Calculations on orthorhombic Lu2Cu2SrPbS6 (Amm2, #38) (uniaxial strain ∥ [100]: -0.75%) with HISS yield a calculated band-gap energy of 2.97 eV.